Calculated properties

Crystal; Symmetry; Case; Theory; Remark; Result
triclinic Cu4Au3AgPt6; #1; -; DFT-PBEsol; -; "electronic density of states near the Fermi level (within about 0.4 eV) 0.660 states/eV per atom; ΔH_mix relative to Pt3Ag2Cu2 (C2/m) and Pt3Au2Cu2 (C2/m) -2.195 meV atom⁻¹"
(10-10)-oriented trigonal Ga3N2P surface; #157; 10.2 Å film; DFT-HSE06; -; calculated band gap Eg 2.23 eV
hexagonal NbTa2N3; #194; neutral N vacancy (next to 3 Nb and 3 Ta), 48-atom cell; DFT-PBEsol; -; electronic density of states near the Fermi level (within about 0.4 eV) 0.309 states/eV per atom
monoclinic Ta4Sc2LuYO16; #5; -; rSCAN; doubtful: it includes the strain energy of another functional's geometry; ΔH_mix relative to LuScTa2O8 (C2) and YScTa2O8 (C2) 0.172 meV atom⁻¹
CdAs2; I4122; Cu substituting for As, 1 in 16; DFT-PBEsol; -; substitution energy 1.59 eV
monoclinic AgYLa2; #12; -; r2SCAN+D3(BJ)-ATM; -; electronic density of states near the Fermi level (within about 0.4 eV) 1.095 states/eV per atom
AuZn5; P21/m; (100) surface, 7.7 Å film; optB88-vdW; -; electronic density of states near the Fermi level (within about 0.2 eV) 0.328 states/eV per atom
FePtCu2; P4mm; -; DFT-PBEsol; -; average volume per atom 12.4 Å3/atom
(100)-oriented monoclinic AlAu8 surface; #12; 8.8 Å film; DFT-PBEsol; -; surface energy per unit area 1.17 J/m^2
Mg2HgZnS4; I-42m; -; SOGGA; -; bulk modulus B 64 GPa
rhombohedral YLa3Ba4Te8; #166; -; DFT-r2SCAN; -; electronic density of states near the Fermi level (within about 0.4 eV) 0.527 states/eV per atom
Ti3Se4; C2/m; (010) surface, 5.2 Å film; optB88-vdW; -; vacuum work function 4.83 eV
PdPtGe; P4/nmm; (100) surface, 3.8 Å film; MS-B86bl; -; calculated band gap Eg 0.00 eV
trigonal Pt5S2Se3Te5; #156; Te-site Bi (site 4 of 5), 1 in 15; rVV10; -; substitution energy 0.02 eV
tetragonal InCu2Pd; #123; Cu-site Fe, 1 in 16; GAM; -; substitution energy 0.72 eV
Sc5Cu4Al; P4/mmm; -; DFT (LDA); doubtful: it includes the strain energy of another functional's geometry; formation energy per atom -0.30 eV atom⁻¹
rhombohedral Zn4Sc2MgCa; #166; -; DFT (LDA); -; electronic density of states near the Fermi level (within about 0.4 eV) 0.561 states/eV per atom
Ba2CaUO6; P21/c; (010) surface, 9.1 Å film; HSEsol; -; calculated band gap Eg 3.43 eV
tetragonal In2NiSc3; #123; -; mBEEF; -; "electronic density of states near the Fermi level (within about 0.4 eV) 0.565 states/eV per atom; DOS spin polarization near EF 10.70 %; largest local magnetic moment (spin contribution) 0.404 μ_B"
tetragonal Sn5Ge7; #115; Ge-site B (site 4 of 4), 1 in 14; DFT-HSE06; doubtful: it includes the strain energy of another functional's geometry; substitution energy 1.21 eV
ScSbNi2O6; R3; Zn substituting for Ni (site 2 of 2), 1 in 8; DFT-r2SCAN; -; "calculated largest energy gap near the Fermi level 2.638 eV; calculated highest occupied to lowest unoccupied eigenvalue gap 2.638 eV"
tetragonal CrMoV2; #123; neutral Cr vacancy, 32-atom cell; N12; -; electronic density of states near the Fermi level (within about 0.4 eV) 1.017 states/eV per atom
rock-salt PbSe; Fm-3m; V substituting for Pb, 1 in 16; DFT-HSE06; -; substitution energy -0.77 eV
Hf4SSe7; Pm; neutral Se vacancy (site 3 of 7), 24-atom cell, from the pure elements; DFT (LDA); doubtful: it includes the strain energy of another functional's geometry; formation energy E_f 3.78 eV
rhombohedral MoWS4; #160; Mo-site Al (site 2 of 2), 16.7% Al; vdW-DF2; -; calculated highest occupied to lowest unoccupied eigenvalue gap 0.000 eV
monoclinic IrMnCl6; #5; 2D slab, 1 layer; r2SCAN+rVV10; -; E_vac − E_CBM 6.45 eV
(10-10)-oriented trigonal Al2CuRu3 surface; #164; 10.9 Å film; BEEF-vdW; -; electronic density of states near the Fermi level (within about 0.2 eV) 0.868 states/eV per atom
orthorhombic Ni5PdFe4; #47; -; DFT-PBEsol; -; "electronic density of states near the Fermi level (within about 0.4 eV) 0.889 states/eV per atom; DOS spin polarization near EF -37.84 %; largest local magnetic moment (spin contribution) 2.747 μ_B"
tetragonal Al3Co2Mn; #123; neutral Mn-on-Co antisite, 24-atom cell; PBEsol+DMFT; -; "largest local d moment surviving at long times in the paramagnet 2.117 μ_B; largest instantaneous d-electron local moment 2.661 μ_B"
TaV2; P63/mmc; neutral V vacancy (6-fold site), 36-atom cell, Ta-rich; r2SCAN+SOC; -; formation energy E_f 2.65 eV
Co3CuAl2; P4mm; (110) surface, 3.9 Å film; DFT-HSE06; doubtful: it includes the strain energy of another functional's geometry; surface energy per unit area 1.41 J/m^2
tetragonal Al2Ru; #139; Ru-site Na, 1 in 9; DFT-HSE06; -; substitution energy 5.43 eV